Computed values

harmonic transition-state theory on rev-vdW-DF2 run on *CH3CH2CH3 → *CH3CH2CH2 + *H over Mo(110) (remark: this method missed its lab check on barriers) finished: log10(k1/s⁻¹), forward step, T = 200 °C = 5.6, log10(k1/s⁻¹), forward step, T = 300 °C = 6.6, log10(k1/s⁻¹), forward step, T = 400 °C = 7.4, log10 of the reverse rate constant in s⁻¹ at 300 °C, per site at unit coverages = 0.4, log10 γ at 300 °C, γ = reaction probability per gas-surface collision = -5.4
harmonic transition-state theory on rev-vdW-DF2 run on the reaction RuF2* → RuF* + F* on Ru(0001) (remark: this method missed its lab check on barriers) finished: log10(k1/s⁻¹), forward step, T = 200 °C = 11.4, log10(k1/s⁻¹), forward step, T = 300 °C = 11.7, log10(k1/s⁻¹), forward step, T = 400 °C = 11.9, log10 of the reverse rate constant in s⁻¹ at 300 °C, per site at unit coverages = 7.8
harmonic transition-state theory on optB88-vdW//rev-vdW-DF2 run on *CHCHCHC → *CCHCHC + *H over Rh(211) (remark: the same calculation in rev-vdW-DF2 missed its lab check on barriers) finished: log10(k1/s⁻¹), forward step, T = 200 °C = 5.9, log10(k1/s⁻¹), forward step, T = 300 °C = 7.2, log10(k1/s⁻¹), forward step, T = 400 °C = 8.1, log10 of the reverse rate constant in s⁻¹ at 300 °C, per site at unit coverages = 6.1
harmonic transition-state theory on rev-vdW-DF2 run on the reaction CCHCH2CCCH2CHC* + O* → CCHCH2CCCHCHC* + OH* on Ir(211) (remark: this method missed its lab check on barriers) finished: log10 of the site-normalized forward rate constant in s⁻¹ at unit coverages, 200 °C = 2.5, log10 of the site-normalized forward rate constant in s⁻¹ at unit coverages, 300 °C = 4.3, log10 of the site-normalized forward rate constant in s⁻¹ at unit coverages, 400 °C = 5.6, log10 of the reverse rate constant in s⁻¹ at 300 °C, per site at unit coverages = 0.2